First-principles data

## ZrTe$_2$O$_8$, freestanding sheet
DFT (r2SCAN) results
ionization energy: 9.45 eV

## ordered Sn$_{0.5}$Ge$_{0.5}$ (Imm2, orthorhombic), +3.6% strain applied along the [010] axis
DFT (r2SCAN) results
calculated band gap: 0.00 eV

## Mg2CdZn2Te5 (Imm2)
DFT (PBEsol) results
volume: 31.2 Å³ per atom

## ordered Ga$_{0.5}$Al$_{0.5}$N (P3m1, trigonal), biaxially strained by -2.4% in the (10-10) plane, cell otherwise fixed
HSE06@PBE results
calculated smallest direct gap: 4.230 eV